DFT results

At the r2SCAN+rVV10 shifted to the HSE06 gap level, Ge1 In2 Te4 (space group I-4) shows a refractive index for 589 nm light polarised normal to the c axis of 3.22 and a real part of the refractive index for E ∥ c at 589 nm of 2.85.
According to r2SCAN+rVV10 shifted to the HSE06 gap, Ni1 P1 S4 (space group P-1) has a refractive index at 34° from [001] at a wavelength of 589 nm of 2.32, a principal refractive index at 589 nm (axis close to the bc-plane normal) of 2.06 and a real part of the refractive index at 589 nm with the electric field 46° off the b axis of 2.28.